{"compound": "Ag2CuPS4", "space_group": "I-4", "method": "r²SCAN", "static k value": 10}
{"compound": "MoO(P2O7)", "space_group": "C2/m", "method": "r²SCAN and r²SCAN+rVV10", "static k value": 12}
{"compound": "beta-KBiP2Se6", "method": "r²SCAN and r²SCAN+rVV10", "static k value": 20}
{"compound": "BaPd(IO3)4", "space_group": "P1, no. 1", "method": "r²SCAN", "static k value": 9}
{"compound": "ε-oxovanadium(V) phosphate", "space_group": "Cc, no. 9", "method": "r²SCAN", "static k value": 12}
{"compound": "MnVO3", "space_group": "P-1, no. 2", "method": "r²SCAN+U and HSE06", "static k value": 20}
{"compound": "γ-CuMoO4", "space_group": "P-1", "method": "r²SCAN and HSE06", "static k value": 12}
{"compound": "GaAlSe3", "space_group": "Cc", "method": "r²SCAN and r²SCAN+rVV10", "static k value": 9}
{"compound": "TaV2MoO6", "space_group": "R3", "method": "r²SCAN+U and HSE06", "static k value": 15}
{"compound": "Mg2SbO2(AsO4)", "space_group": "Cmcm, no. 63", "method": "r²SCAN", "static k value": 14}
{"compound": "KLi6IrO6", "space_group": "R-3m, no. 166", "method": "r²SCAN and HSE06", "static k value": 10}
{"compound": "Ba(O2)3", "space_group": "C2/c, no. 15", "method": "r²SCAN and HSE06", "static k value": 9}
{"compound": "Bi2InO4F", "space_group": "C2/m, no. 12", "method": "r²SCAN", "static k value": 37}
{"compound": "lithium metaniobate (LiNbO3)", "space_group": "C2/c, no. 15", "method": "r²SCAN", "static k value": 20, "measured": "LiNbO3 (R3c): static permittivity = 28 (single crystal, 298 K, component along modulating field)"}
{"compound": "La2WO6", "space_group": "Pmn2_1, no. 31", "method": "r²SCAN", "static k value": 22}
{"compound": "SrAg6F8", "space_group": "R-3, no. 148", "method": "r²SCAN", "static k value": 10}
{"compound": "colquiriite-type LiCaNiF6", "method": "r²SCAN+U and PBEsol+U", "static k value": 7}
{"compound": "silver thioaluminate (AgAlS2)", "space_group": "P3m1, no. 156", "method": "r²SCAN", "static k value": 25}
{"compound": "Ba2YGaTe5", "space_group": "Cmc2_1, no. 36", "method": "r²SCAN and r²SCAN+rVV10", "static k value": 14}
{"compound": "Ag2MnF6", "space_group": "P-3, no. 147", "method": "r²SCAN+U and HSE06", "static k value": 7}
{"compound": "caesium diuranate (Cs2U2O7)", "space_group": "C2/m, no. 12", "method": "r²SCAN", "static k value": 13}
{"compound": "magnesium wolframate (MgWO4)", "space_group": "Pbcn, no. 60", "method": "r²SCAN", "static k value": 14, "measured": "MgWO4 (P2/c): static permittivity = 18 (298 K, eps22 component, 5-500 kHz)"}
{"compound": "double perovskite Sr2ErRuO6", "method": "r²SCAN and HSE06", "static k value": 22}
{"compound": "Ca2AgGaF8", "space_group": "Cmmm, no. 65", "method": "r²SCAN", "static k value": 8}
{"compound": "MgBe2Se3", "space_group": "Cc, no. 9", "method": "r²SCAN", "static k value": 8}
{"compound": "NaB(OH)4", "space_group": "P212121", "method": "r²SCAN", "static k value": 6}
{"compound": "cobalt thiogallate (CoGa2S4)", "space_group": "I-4, no. 82", "method": "r²SCAN and PBEsol+U", "static k value": 9}
{"compound": "Rb2KNiF6", "space_group": "I4/mmm", "method": "r²SCAN+U and HSE06", "remark": "has imaginary modes", "static k value": 7}
{"compound": "luzonite Ga3AlAs4", "method": "r²SCAN", "static k value": 13}
{"compound": "Sr3NiIrO6", "space_group": "R-3c, no. 167", "method": "PBEsol+U", "static k value": 15}
{"compound": "W3Se4S2", "space_group": "P-6m2, no. 187", "method": "r²SCAN and r²SCAN+rVV10", "static k value": 11}
{"compound": "Na2ZnS2", "space_group": "Ibam", "method": "r²SCAN", "static k value": 11}